Computed values

Compound	Symmetry	Case	Method	Remark	ΔE_f [eV]
Sr3Bi2S4Te2	R-3m	neutral Bi-on-Te antisite, 33-atom cell, from the pure elements	rVV10	-	1.25
ordered ZnS0.125Te0.875	R3m	neutral Te monovacancy (site 5 of 7), 48-atom simulation cell, with respect to the elemental phases	GGA-PBEsol	doubtful: the cells may differ in a second way, such as a distortion that only some of them made, so their differences needn't come from the stated change	3.09